DFT results

Within HSE06 without spin-orbit coupling, at 300 K, BaCdPF [P4/nmm] (carriers: holes) is found to have a m*_DOS,h (HSE06, w/o SOC) of 2.70 m_0.